First-principles data

We ran PBEsol on HSE06 geometries on the vacancy-Ga pair (VAl–GaAl) in Al1 N1 (charge -2, spin 1/2, about Cs symmetry, nucleus: N with 2 Al at 1.86 Å and 1 Ga at 1.92 Å, with the most spin) and found that its isotropic part of the nitrogen-14 hyperfine tensor is 22.1 MHz, its ¹⁴N anisotropic hyperfine constant b (A∥ = a + 2b) is 28.5 MHz, its e²Qq/h (¹⁴N) is 3.40 MHz and its site spin magnetisation (Voronoi-cell integration) is 0.624 electrons. When a N-on-B antisite (NB) in c-BN (charge -1, spin 1/2, about Cs symmetry, nucleus: N with 4 B at 1.54 to 1.57 Å, 2.38 Å from the atom with the most spin, mean of 2 alike) is calculated with PBEsol on HSE06 geometries, the isotropic part of the nitrogen-14 hyperfine tensor is 8.39 MHz, the ¹⁴N anisotropic hyperfine constant b (A∥ = a + 2b) is 1.10 MHz, the e²Qq/h (¹⁴N) is -0.35 MHz and the site spin magnetisation (Voronoi-cell integration) is 0.019 electrons. We ran PBEsol on HSE06 geometries on the N-Fe pair (Nᵢ–Fe_{Ga}) in Ga1 N1 (charge 0, spin 2, about Cs symmetry, nucleus: N with 1 N at 1.31 Å, 1 Fe at 1.77 Å and 1 Ga at 1.86 Å, part of the defect, 1.77 Å from the atom with the most spin) and found that its isotropic part of the nitrogen-14 hyperfine tensor is 1.73 MHz, its ¹⁴N anisotropic hyperfine constant b (A∥ = a + 2b) is 4.47 MHz, its e²Qq/h (¹⁴N) is -2.94 MHz and its site spin magnetisation (Voronoi-cell integration) is 0.287 electrons. When the Ti-C pair (TiSi–CSi) in β-Si₃N₄ (charge +1, spin 1/2, about C1 symmetry, nucleus: N with 3 Si at 1.74 to 1.75 Å, 2.81 Å from the atom with the most spin) is calculated with hybrid DFT (HSE06), the isotropic part of the nitrogen-14 hyperfine tensor is 5.55 MHz, the ¹⁴N anisotropic hyperfine constant b (A∥ = a + 2b) is 3.43 MHz, the e²Qq/h (¹⁴N) is -1.92 MHz, the η is 0.20, the site spin magnetisation (Voronoi-cell integration) is 0.058 electrons and the integrated s spin density inside the atomic PAW sphere is 0.003 electrons.